First-principles data

| compound | system | functional | remark | result |
|---|---|---|---|---|
| aqueous Ge-H bond breaking on germanium (GeH(GeH3)2-H cluster) with HCl as the etching species | microsolvated by 3 additional H2O, c(preassociated etchant) = 1 mol/L, direct path without an adduct | r2SCAN-D4/SMD//B3LYP-D4 | this method missed its lab check; ωB97M-V's barriers for Ge and SiGe are far above those from measured etch rates | activation free energy at 25 °C (largest rise from the reactants or any earlier minimum) 108.2 kJ mol⁻¹; per-bond log10 TST rate (rate in s⁻¹) for 1 M preassociated etchant at T = 25 °C -6.2 |
| Si–Si bond breaking by F⁻ attack on Si(SiH3)2(OH)-SiH3 in water (cluster model for Si) | 4 added explicit waters, c(etchant) = 1 mol/L, associative path instead of the lowest path located | PBE0-D3(BJ)/SMD//B3LYP-D4 | this method missed its lab check | activation free energy at 25 °C (largest rise from the reactants or any earlier minimum) 72.1 kJ mol⁻¹ |
| hydrolytic B-O cleavage of B(OH)2-OSi(OH)3 (a cluster representing borosilicate glass) by aqueous acid (H3O⁺) | 3 extra explicit H2O, [etchant] = 1 M, associative pathway | ωB97M-V/C-PCM//B3LYP-D4 | this method missed its lab check; probably too high, as the hydronium must stay beside the bond | activation free energy at 25 °C (largest rise from the reactants or any earlier minimum) 77.6 kJ mol⁻¹; log10 of the pseudo-first-order Eyring rate constant per bond in s⁻¹ at 25 °C and 1 mol/L etchant -0.8 |
| oxidation by aqueous peracetic acid (PAA) of the Ge–Ge bond in germanium modeled as a Ge(GeH3)F2–GeH3 cluster | explicit solvation by 3 extra waters, 1 molar etchant, oxidation in more than one elementary step | r2SCAN-D4/SMD//B3LYP-D4 | this method missed its lab check; ωB97M-V's barriers for Ge and SiGe are far above those from measured etch rates | activation free energy at 25 °C (largest rise from the reactants or any earlier minimum) 57.0 kJ mol⁻¹; log10 of the pseudo-first-order Eyring rate constant per bond in s⁻¹ at 25 °C and 1 mol/L etchant 2.8 |